crystal & system & functional & remark & result \\
\hline
monoclinic (P21/c) HfO2 with Ca on 3.12% of the cation sites and compensating vacancies on 1.56% of the O sites & clamped to the polar phase's (001) plane at -3% biaxial strain, in its own lowest orientation, one quasi-random Hf31CaO63 cell & r2SCAN+rVV10 & - & effective coordination number of Ca 5.7; mean bond length of Ca 2.236 Å; effective coordination number of Hf 6.5; mean bond length of Hf 2.096 Å; effective coordination number of O 3.4; mean bond length of O 2.098 Å \\
O-deficient, Ca-doped monoclinic Hf$_{0.5}$Zr$_{0.5}$O$_2$ (P21/c), 3.12% of cation sites holding Ca and 1.56% of O sites empty for charge neutrality & polar-phase (111) in-plane lattice, ε$_∥$ = -1%, this phase in its lowest-energy epitaxial orientation, single quasirandom Zr$_{16}$Hf$_{15}$CaO$_{63}$ supercell & r2SCAN+rVV10 & the monoclinic phase is strongly distorted & effective coordination number of Ca 5.8; mean bond length of Ca 2.280 Å; effective coordination number of Hf 6.3; mean bond length of Hf 2.110 Å; effective coordination number of Zr 6.3; mean bond length of Zr 2.129 Å \\
polar Pca2₁ ZrO$_2$ containing Ca on 3.12% of cation sites together with compensating O-site vacancies on 1.56% of O sites & (001) layer biaxially strained by +2%, one Zr$_{31}$CaO$_{63}$ quasirandom cell, no configurational averaging & r2SCAN+rVV10 & - & effective coordination number of Ca 5.9; mean bond length of Ca 2.323 Å; effective coordination number of Zr 6.5; mean bond length of Zr 2.153 Å; effective coordination number of O 3.3; mean bond length of O 2.156 Å \\
perovskite SrTiO$_3$ with 4 Sr replaced by Ca in a supercell of 8 formula units & one quasi-random cell, (001) film at +2% biaxial strain, space group Pm & r2SCAN+rVV10 & not checked against measurements; for one orientation of the dopants & effective coordination number of Ca 7.9; largest displacement of Ca from its ideal site 0.55 Å; mean bond length of Ti 1.930 Å; shortest bond of Ti 1.809 Å; effective coordination number of Ti 5.2; largest displacement of Ti from its ideal site 0.25 Å \\
polar Pca2₁ HfO$_2$ containing Ca on 3.12% of cation sites together with compensating O-site vacancies on 1.56% of O sites & fully relaxed, single Hf$_{31}$CaO$_{63}$ SQS & r2SCAN+rVV10 & - & effective coordination number of Ca 5.9; mean bond length of Ca 2.293 Å; effective coordination number of Hf 6.7; mean bond length of Hf 2.128 Å; effective coordination number of O 3.4; mean bond length of O 2.130 Å \\
perovskite SrTiO$_3$/CaZrO$_3$ (001) superlattice & alternating 1 and 1 cation planes, zero stress, space group Pc & r2SCAN+rVV10 & not checked against measurements & effective coordination number of Ca 7.4; largest displacement of Ca from its ideal site 0.31 Å; mean bond length of Ti 1.942 Å; shortest bond of Ti 1.863 Å; effective coordination number of Ti 5.3; largest displacement of Ti from its ideal site 0.19 Å \\